Computed values

W2Mo8Cr in C2/m | HSE12 | computed Eg: 0.00 eV